{"compound": "AlBN₂", "space_group": "P3m1", "system": "+2.25% [112̄0]/[11̄00] shear strain", "method": "HSEsol", "calculated band gap E_g [eV]": 5.30}
{"compound": "SnPbSeTe", "space_group": "C2", "method": "DFT-PBEsol", "cell volume per atom [Å^3/atom]": 30.2}
{"compound": "Mg2Zn3O5", "space_group": "Imm2", "method": "r²SCAN+rVV10", "cell volume per atom [Å^3/atom]": 11.7}
{"compound": "Ru₂Ni", "space_group": "I4/mmm", "method": "MACE-MPA-0 (machine-learned potential)", "formation energy from the elements [eV/atom]": 0.14}
{"compound": "V₄IrAu", "space_group": "P4/mmm", "method": "PET-OMat-S (machine-learned potential)", "formation energy from the elements [eV/atom]": -0.13}
{"compound": "Ba₂MgInZn₂Ga₄", "space_group": "C222", "system": "(001) biaxial strain, ε = -1.5%", "method": "hybrid DFT (HSE06)", "minimum optical phonon frequency ω_min at the Γ point (imaginary modes negative) [cm-1]": 58.86}
{"compound": "MoCoAl₅", "space_group": "P4/mmm", "method": "r²SCAN+SOC", "magnetization M [μB per atom]": 0.16}
{"compound": "Sr₂Mg₂HfScAu₄", "space_group": "C222", "method": "r²SCAN+rVV10", "remark": "doubtful: it includes the strain energy of another functional's geometry", "formation energy from the elements [eV/atom]": -0.56}
{"compound": "Al₂Te₃", "space_group": "Cc", "method": "DFT (r2SCAN)", "length of lattice vector a [Å]": 7.321, "unit cell dimension b [Å]": 12.87, "c-axis length [Å]": 7.284, "mass density [g/cm³]": 4.459, "average nearest-neighbor distance [Å]": 2.599, "conventional unit-cell parameter β [°]": 108.5, "measured": "Al2Te3 (phase not stated): density = 4.54 g/cm³"}
{"compound": "L12 Mn₃Ge", "space_group": "Pm3̄m", "method": "DFT (r2SCAN)", "formation energy from the elements [eV/atom]": -0.07}
{"compound": "Cs₂H₂FBr₃", "space_group": "Fmm2", "method": "DFT (r2SCAN)", "formation energy from the elements [eV/atom]": -1.57}
{"compound": "Be₃ZnSe₄", "space_group": "P4̄3m", "method": "DFT-PBEsol", "cell volume per atom [Å^3/atom]": 18.3}
{"compound": "ordered YSc₀.₅In₀.₅N₂", "space_group": "P4/mmm", "system": "ε_biax = -1.5% in the (001) plane, all other strains zero", "method": "BEEF-vdW", "minimum optical phonon frequency ω_min at the Γ point (imaginary modes negative) [cm-1]": -187.9}
{"compound": "2H delafossite AgAlO₂", "method": "GLLB-SC", "calculated minimum direct band gap [eV]": 3.622}
{"compound": "PtAg₃", "space_group": "Pm3̄m", "system": "ε_biax = +2% in the (111) plane, all other strains zero", "method": "DFT-PBEsol", "minimum optical phonon frequency ω_min at the Γ point (imaginary modes negative) [cm-1]": 105.6}
{"compound": "NaAlSiO₄", "space_group": "I4̄", "method": "DFT-PBEsol", "formation energy from the elements [eV/atom]": -2.81, "measured": "NaAlSiO4 (phase not stated): formation enthalpy = -2094.7 kJ/mol (298 K)"}